r2SCAN+rVV10 run on HoMg(100) (Pm-3m) deposited on ZnSnO3(11-20) (R3c) finished: shortest distance across = 2.01 Å, interface dipole = -2.18 eV
an optimally tuned hybrid (PBE-based, with a spin-orbit correction) run on monoclinic rubidium fluorosulfite [P2_1/m] finished: computed excess of the least direct gap over the band gap, by the optimally tuned hybrid = 0.00 eV
r2SCAN+rVV10 run on Pnma SrGd2O4(001) on Fd-3m Ge(111) finished: work of separation = 1.28 J/m², shortest distance across = 1.85 Å, interface dipole = -1.32 eV
r²SCAN run on ZrSi2 in contact with InGaP2(110) finished: interface energy = 0.499 J/m²
r2SCAN+rVV10 run on P3121 GeO2(10-10) on R-3 MgPdF6(0001) finished: shortest distance across = 1.72 Å
r2SCAN with HSE06 band edges run on Zn3Ag on top of a-HfO2 (remark: a learned potential made the glass; doubtful) finished: hole barrier = 3.85 eV
r2SCAN+rVV10 run on AuZn(110) (Pm-3m) deposited on NiSi(111) (Pnma), fit 3 finished: work of separation = 2.75 J/m², shortest distance across = 2.32 Å, contact potential = 0.346 eV
r2SCAN+rVV10 with HSE06 band edges run on olivine-structured Mg2SiO4(100)/Sb(0001) interface finished: electron barrier = 4.23 eV
r2SCAN+rVV10 run on C2/c BiO2(100) on P63mc ZnO(11-20) finished: work of separation = 1.00 J/m², shortest distance across = 2.06 Å, interface dipole = -1.52 eV
HSE06+SOC run on interface of AlxGa1−xAs (x = 0.625) with Ge on Ge(110) finished: hole barrier from the first layer into the second = -0.994 eV, computed first layer's gap = 1.95 eV, computed second layer's gap = 0.716 eV
r2SCAN+rVV10 run on In(101) (I4/mmm) deposited on Ta2GaC(0001) (P6_3/mmc) finished: work of separation = 3.20 J/m², shortest distance across = 2.93 Å, contact potential = -1.09 eV
r2SCAN+rVV10 run on P-3m1 Ni2In3(0001) on R-3m Al4C3(0001) (remark: this method failed a lab check: work of separation) finished: work of separation = 0.700 J/m²
r2SCAN+rVV10 run on P4/nmm LaOF(001) on Pm-3m BaSnO3(100) finished: work of separation = 1.99 J/m², shortest distance across = 1.99 Å, interface dipole = 1.64 eV
r2SCAN+rVV10 with HSE06 band edges run on CuGaSe2(101) (I-42d)/AlWO4(20-1) (C2/m) junction finished: valence offset (film less substrate) = 1.53 eV, conduction offset (film less substrate) = 0.559 eV
r2SCAN+rVV10 run on HfSiS(001) (P4/nmm) deposited on ScPtSb(110) (F-43m) finished: shortest distance across = 2.50 Å, interface dipole = 0.580 eV
r2SCAN+rVV10 run on CaO(100) (Fm-3m) deposited on ScAlN2(010) (Pmc2_1) [wurtzite (10-10)] finished: work of separation = 1.35 J/m², shortest distance across = 2.19 Å, interface dipole = -0.929 eV